Simulation summary

InGaZnO4 (P2/m), Re on Ga's site, with its cations ordered, net spin 2 μB at charge +2 and 3 μB at charge +1
functional: HISS
remark: from an extrapolated curve; such values missed their lab check
relaxation energy (charge +1, from the geometry of charge +2): 1.52 eV
Huang Rhys factor (charge +1, from the geometry of charge +2): 47

the gas-phase silylation WBr5 + Si2H6 → W(SiH3)Br4 + SiH3Br
functional: transition-state theory with Eckart tunneling on r²SCAN-D4//ωB97X-D3(BJ)
remark: not checked against measurements; strong spin-orbit coupling is left out
log10 of the rate constant in cm³ molecule⁻¹ s⁻¹ (100 °C, high-pressure limit): -33.2
log10 of the rate constant in cm³ molecule⁻¹ s⁻¹ (200 °C, high-pressure limit): -29.5
log10 of the rate constant in cm³ molecule⁻¹ s⁻¹ (300 °C, high-pressure limit): -27.1
log10 of the rate constant in cm³ molecule⁻¹ s⁻¹ (400 °C, high-pressure limit): -25.3

tungsten-doped tetragonal Hf0.5Zr0.5O2 (P42/nmc), 12.5% of cation sites occupied by W, with compensating vacancies on 6.25% of cation sites, zero pressure, one Zr14Hf12W4O64 SQS
functional: r²SCAN+rVV10
remark: this method missed its lab check; the polar phase is strongly distorted; the tetragonal cell is distorted, and is tetragonal only on average
energy relative to the polar Pca21 phase: -3.3 meV per formula unit

electron-induced heterolytic dissociation MoBr(CO)4 → MoBr(CO)3⁻ + CO⁺ in the gas phase
functional: B2GP-PLYP-D3(BJ)//ωB97X-D3(BJ)
remark: not checked against measurements
thermochemical threshold energy at 0 K: 11.43 eV